Computed values

* orthorhombic CaIrO3 (calcium iridium oxide) (space group Pnma), (010) slab, slab: large: RPBE adsorption energy of NH3 by RPBE -1.28 eV